Ag1 Al1 Cu1 Ga1 O4 (I4̄, #82); HSE12 (remark: doubtful: the cell and its end members may not have kept one structure); energy of mixing from Ag2GaAlO4 and Cu2GaAlO4 in the I-4 structure 20.44 meV/atom